DFT results

When neutral Al on the P site (Al_P) in InAlPSb in P3m1 (36-atom cell, from the pure elements) is calculated with PET-OMat-S (machine-learned potential), the energy of formation is 2.40 eV.